Calculated properties

| Compound | Symmetry | System | Theory | Remark | Result |
|---|---|---|---|---|---|
| (-111) surface of monoclinic ZrO2, originally clean, then Cl-substituted (O replaced by 2 Cl, 3.0 per nm²) | - | recoil ejection of ZrCl from the surface, ZrCl (bridging ligands included) kicked normal to and out of the surface, 4 Zr-O, 1 Zr-Cl and 1 Cl-Zr bonds to the surface, Zr lying 2.35 Å below the top atom, 1.33 nm² lateral cell, 0 K | r2SCAN molecular dynamics | not checked against measurements | estimated outward kinetic energy of the ejected ZrClO2 after a recoil of 21.91 eV 0.23 eV; estimated outward kinetic energy of the ejected ZrClO2 after a recoil of 23.31 eV 1.94 eV; estimated outward kinetic energy of the ejected ZrClO2 after a recoil of 26.58 eV 4.88 eV |
| H/ML-MoS2 at 1.4 H per nm² | - | reaction H(g) → H(surface), periodic surface cell, 1.40 nm² in area | RPBE//r2SCAN+rVV10 | not checked against measurements | mean reaction energy between zero coverage and this coverage -0.87 eV |
| SiH3SiHSiH3 adsorbed on Ru/Si-terminated CsCl-type RuSi(110) precovered with 14.4 Si per nm² | - | 0.97 nm² cell | optB88-vdW//rev-vdW-DF2 | the same calculation in rev-vdW-DF2 missed its lab check on clean surfaces; the surface itself rearranges | formation energy referenced to gas-phase SiH4 and H2 -0.81 eV |
| Si3Ge (P-4m2) with Te on 3.12% of the Ge sites (3.8×10²⁰ cm⁻³) | - | ordered alloy, periodic array of neutral dopants, at the undoped r2SCAN lattice, no spin-orbit coupling | HSE06 on r2SCAN geometries | not checked against measurements | electron–dopant scattering potential (rms matrix element × cell volume) for states 0.57 Å⁻¹ apart and 0.21 eV from the band edge 83 eV Å³ |
| amorphous In-Ga-Zn oxide (In:Ga:Zn = 4:1:1) | - | In atom (bonded to 6 O; 3.08 Å from the defect) at interstitial H (charge -1; as a hydroxyl; nearest metals In at 2.6 Å, In at 2.7 Å, In at 2.7 Å, In at 3.0 Å and In at 3.1 Å) | r²SCAN | such values missed their lab check, which had only other elements; a learned potential made the glass; it may ionize in a larger cell; metals trap two of the electrons, and in HSE06 such forms are almost never as stable as charge +1 | ¹¹⁵In NMR quadrupolar coupling parameter C_Q 85 MHz; asymmetry parameter η of the electric field gradient tensor 0.58 |
| Si-I | - | nearest-neighbor Ni_i–In_Si pair, total spin moment of 1 μB in the 0 charge state and 0 μB in the -1 charge state, with a metastable structure in the -1 charge state | DD-r2SCAN | - | transition level ε(0/-1) measured from the VBM 0.72 eV; transition level ε(0/-1) measured down from the CBM 0.43 eV |
| amorphous mixed oxide of indium, gallium and zinc in the atomic proportions 1:2:1 | - | Zn atom (bonded to 4 O; 3.44 Å from the defect) (the lower in coupling of 2 such) at interstitial H (charge -1; as H on metal; nearest metals Ga at 1.6 Å, In at 2.1 Å, Zn at 2.9 Å, Zn at 3.4 Å and Zn at 3.4 Å) | r²SCAN | such values missed their lab check; a learned potential made the glass; usually not the lowest form at this charge; includes a lasting rearrangement of the glass | ⁶⁷Zn quadrupolar coupling constant C_Q -32.6 MHz; asymmetry parameter η of the electric field gradient tensor 0.71 |
| originally adsorbate-free β-Si3N4(10-10) with 4.5 × 10¹⁴ N atoms/cm² each replaced by 3 Br | - | removal of one surface atom as SiBr4(g), periodic surface cell, 1.32 nm² in area | HSE06//r2SCAN+rVV10 | not checked against measurements; a rebuilt layer, which a real surface needn't reach; an upper bound | E_removal (easiest site found, any ligands from the surface) 3.12 eV |
| HI(ads) → H(ads) + I(ads) over Mo(110) at 4.5 nm⁻² N(CH3)2 precoverage | - | slab area 1.12 × 10⁻¹⁴ cm² per cell | harmonic transition-state theory on optB88-vdW//rev-vdW-DF2 | the same calculation in rev-vdW-DF2 missed its lab check on clean surfaces' barriers; the layer rearranges into a higher form than its reference, and a lower one may exist; any barrier to entering the layer is left out; the saddle is mainly another motion than the bond's breaking | log₁₀ of the reaction probability per gas-surface collision at 300 °C, without blocking by the layer -0.4 |
| reaction Ni(acac)2* → Ni(acac)* + acac* on Ni/Si-terminated NiSi(111) precovered with 2.6 N(CH3)2 per nm² | - | 1.54 nm² cell, acac: acetylacetonate | rev-vdW-DF2 | the layer rearranges into a higher form than its reference, and a lower one may exist; a lower path may have been missed; DFT didn't follow the whole path | Ni-O separation at the saddle point for the dissociating bond 2.19 Å; magnitude of the imaginary frequency at the transition state in the rigid-slab approximation 66 cm^-1; transition-state net Bader charge of the adsorbate -1.95 e; zero-point energy contribution to the forward activation barrier -0.03 eV |
| amorphous Ga-Zn oxide (Ga:Zn = 1:5) | - | O atom (bonded to 4 Zn; 2.91 Å from the defect) at an O vacancy holding one H (charge -1; as H on metal; the missing O was bonded to 5 Zn; nearest metals Zn at 2.0 Å, Zn at 2.0 Å, Zn at 2.2 Å, Zn at 2.4 Å and Zn at 2.5 Å) | r²SCAN | such values missed their lab check; a learned potential made the glass; it may ionize in a larger cell; metals trap two of the electrons, and in HSE06 such forms are almost never as stable as charge +1; the sign means little, as η is near 1 | C_Q(¹⁷O) -3.24 MHz; asymmetry parameter η of the electric field gradient tensor 0.96 |
| orthorhombic Sb2Se3 | Pnma | Cd on Sb's site, on the 4c site with 6 Se neighbours at a mean 2.95 Å | DD-RSH-CAM | this method missed its lab check | transition level ε(+1/-1) measured from the VBM 0.33 eV; transition level ε(+1/-1) measured down from the CBM 1.05 eV |
| an extra Sn atom in amorphous silicon oxycarbide with 9% C and no H | - | charge +1, Fermi level at mid-gap, mean over cells' lowest sites | PBEsol on r2SCAN geometries | not checked against measurements; the glass is a bond-switching model; the glass settled further in some cells | solution energy with bulk tin as the reference state 2.32 eV; insertion energy relative to an isolated Sn atom -1.24 eV |
| rock-salt MgO | - | nearest-neighbor F_O–B_Mg pair, charge 0, atom: F with 3 Mg at 1.86 to 1.98 Å, part of the defect | r²SCAN | - | F Bader charge q (ground state) -0.94 e |
| GaAs (F-43m) with Sc replacing 3.12% of the Ga atoms (6.9×10²⁰ cm⁻³) | - | periodic dopants in charge state q = 0, undoped lattice parameters from r2SCAN | r²SCAN | - | mean lattice strain Δa/a on cell relaxation 0.284 %; fractional lattice constant change divided by dopant number density 4.13 Å^3 |
| polar orthorhombic (Pca21) HfO2 with N on 3.12% of the anion sites and compensating vacancies on 1.56% of the O sites | - | (111) film at +2% biaxial strain, Hf32O61N2 cell, uniform polarization reversal through the tetragonal structure | r2SCAN+rVV10 | the tetragonal structure is distorted | average relative displacement of anions and cations on polarization reversal 0.503 Å; average effective charge carried by an anion during switching -1.94 e |
| bare In0.5Ga0.5As(110) | - | etch step *GaBr2 + Br2(g) → *GaBr2-Br + Br (on 1 As), where Br is shared with In (Br2 splitting its Br-Br bond; once the site has reacted with 2 Br2), 1.46 nm² cell | r2SCAN+rVV10 | the alloy is an ordered stand-in; the reference surface relaxed to a lower form; the saddle covers only a later part of the step | ZPVE correction to the energy barrier measured from the first point of the pathway -0.01 eV; zero-point energy correction to the transition-state energy, relative to the separated reactants 0.01 eV |
| the reaction C2H5* → C2H4* + H* on Ir(100) | - | - | optB88-vdW//rev-vdW-DF2 | not checked against measurements | reaction energy with each species adsorbed separately -0.51 eV |
| cubic AlP | - | Ba_Al | r2SCAN with HSE06 band edges | not converged with the cell's size; this method missed its lab check | transition level ε(+1/0) measured from the VBM 0.76 eV; transition level ε(+1/0) measured down from the CBM 1.52 eV |
| Co_Al substitutional defect at the coincidence-site interface of RuAl(110) and cubic (3C) SiC(111) with Si termination | - | lowest-energy site, one solute atom per 1.64 nm², 13:20 surface unit cell match, twist angle 16.1°, SiC strain 0.8% and -1.3% | r²SCAN | an idealized interface, with no sites tried inside the SiC | distance between the cobalt solute and its closest silicon neighbor 2.34 Å; distance between the cobalt solute and its closest ruthenium neighbor 2.46 Å; distance between the cobalt solute and its closest aluminum neighbor 2.89 Å; Q_Bader(Co solute) 0.01 e; on-site moment of the Co solute by Hirshfeld population analysis 1.82 μ_B; Voronoi volume of the Co solute 13.2 Å^3 |
| Ge(111) with every top Ge atom bearing a single F | - | etch step (*Ge)3GeF + H2O(g) + H2O(g) → (*Ge)3Ge(OH) + HF(g) + H2O(g) (H2O replacing F, with a second H2O as the proton's relay), periodic surface cell, 1.25 nm² in area | transition-state theory on ωB97M-V//r2SCAN+rVV10 with a CCSD(T) cluster correction | r2SCAN+rVV10 missed its lab check on barriers; the products lie above the transition state | log10 k (k in s⁻¹) at 25 °C, starting from the adsorbed state 10.6; log10 k (k in s⁻¹) at 250 °C, starting from the adsorbed state 11.6; log10 k (k in s⁻¹) at 600 °C, starting from the adsorbed state 12.0 |
| reaction HfH(cyclo[CCHCHCHCH])(NH)Cl* → Hf(cyclo[CCHCHCHCH])(NH)Cl* + H* on Hf/N-terminated HfN(100) | - | - | rev-vdW-DF2 | this method missed its lab check | ETS − EIS, with the adsorbed reactant as initial state 0.63 eV |
| CF3C(O)O* → CF3CO* + O* on Rh(100) | - | - | harmonic transition-state theory on rev-vdW-DF2 | this method missed its lab check on barriers | log10(kf/s⁻¹) at 200 °C 4.9; log10(kf/s⁻¹) at 300 °C 6.2; log10(kf/s⁻¹) at 400 °C 7.1; log10 of the reverse rate coefficient in s⁻¹ per surface site at 300 °C, for unit coverages of the reacting species 3.7 |
| otherwise hydrogen-terminated diamond(110) | - | reaction SiH3* → SiH3(g) (desorption of a radical) at a surface C atom, neighbouring C site occupied by H, cell area 1.07 nm² | ωB97M-V//r2SCAN+rVV10 | not checked against measurements | reaction energy for desorption 3.14 eV |
| α-quartz SiO2(0001) carrying 9.7 F/nm², where 1.4 O/nm² were each replaced by 2 F | - | periodic surface cell, 1.44 nm² in area | r2SCAN+rVV10 | from a provisional projection | mean ICOHP in the starting surface of the silicon–oxygen back bonds that remain intact, surface Si subsequently bonded to 1 added F -9.15 eV; mean ICOHP of remaining silicon–oxygen back bonds after the modification at surface Si attached to 1 added F -9.28 eV |
| SiH2SiH2(ad) → 2 SiH2(ad) on Si-terminated Mo3Si(110), precovered with 5.9 O per nm² | - | slab area 1.35 × 10⁻¹⁴ cm² per cell | optB88-vdW//rev-vdW-DF2 | the same calculation in rev-vdW-DF2 missed its lab check on clean surfaces' barriers; the layer rearranges into a higher form than its reference, and a lower one may exist; the saddle has no imaginary mode on a rigid slab | reverse Ea relative to isolated adsorbed products 0.46 eV |
| diffusion of the pair of substitutional Sn and a vacancy on Al sites along the Σ3 (112)[1-10] symmetric tilt grain boundary in CsCl-type IrAl | - | - | r²SCAN | not checked against measurements | migration energy along [1-10] 3.05 eV; migration energy along [11-1] 3.56 eV; minimum migration barrier over directions, relative to the bulk value 0.52 eV; migration barrier in the easiest direction minus the bulk's, plus the segregation energy -0.44 eV |
| the aqueous oxidation of the In-As bond of In(OH)2(H2O)-AsH2 (a cluster model of InAs) by H2O2 with H3O⁺ | - | 3 further explicit waters, etchant at 1 mol/L, its parts already together, multistep oxidation | ωB97M-V/C-PCM//B3LYP-D4 | this method missed its lab check; the change with temperature is unreliable; B3LYP-D4 and ωB97M-V disagree, so the saddle may be misplaced; probably too high, as this functional overestimates saddles with a long O-O bond; the metal has fewer neighbors than in many solids, so may react far more easily than its film; the metal may hold too few waters; ωB97M-V's barriers on metals are below measured ones | log10 of the per-bond transition state theory rate in s⁻¹ at 80 °C with 1 M preformed etchant complex -3.5 |
| gas-phase oxidative addition RhCp + Cl2 → RhCpCl2 | - | - | PBE0-D3(BJ)//ωB97X-D3(BJ) | the same calculation in ωB97M-V missed its lab check on transition metals' reaction enthalpies | ΔH_rxn at 298 K -432.0 kJ mol⁻¹ |
| gas-phase dissociation ScCl2(NEt2) → ScCl(NEt2) + Cl | - | - | B2GP-PLYP-D3(BJ)//ωB97X-D3(BJ) | not checked against measurements | 0 K bond dissociation energy 5.42 eV |
| Cr(001)/P4mm-PbTiO3(001)/Cr(001) junction in short circuit | - | 16 cation planes thick, ending in TiO2 below and PbO above, bcc Cr strained to fit the film, abrupt single-domain model, polarized away from the top interface | PBEsol with a finer k-mesh on r2SCAN+rVV10 geometries | the same calculation in HSE06 missed its lab check; sensitive to the k-mesh; carriers spilled into the film in r2SCAN+rVV10, so barriers and fields reflect a pinned band edge, not the interface | EC − EF at the interface that the polarisation points away from -0.04 eV; electron injection barrier at the electrode to which the polarization points -0.19 eV; hole barrier height for polarization directed away from the interface 1.71 eV; hole SBH at the interface on the head side of the polarization vector 1.87 eV |
| ZnSnO3 (amorphous) | - | reaction Sn-O + H2O → Sn-OH + H-O of one molecule with one Sn-O bond, for the bond with the lowest-energy transition state found | rev-vdW-DF2 on r2SCAN+rVV10 geometries | barely checked against measurements; a learned potential made the glass; probably about 0.2 eV too low, to judge by coupled cluster on molecules; the search is unsure in glasses with a metal; the molecule may have easier ways to react; the attacked bond doesn't fully break | activation energy Ea from the lowest-energy pre-reaction state at the bond 0.71 eV |